Calculated properties

MgV6Ge6 (P6/mmm) | GGA-PBE | cell parameter a 5.211 Å | c lattice constant 8.552 Å
Cu<sub>3</sub>Ni (Pmm2, no. 25) | GGA-PBEsol | cell parameter a 2.508 Å | b 4.104 Å | c lattice constant 4.301 Å | calculated density 9.350 g/cc | mean nearest-neighbour (NN) spacing 2.477 Å